Calculated properties

At the r2SCAN+rVV10 level, Ge3Se7 in C2, #5 shows a magnetic moment of 0.00 μB/atom.
At the DFT-r2SCAN level, LiLuHfTaO5N in P21 shows a magnetic moment of 0.00 μB/atom.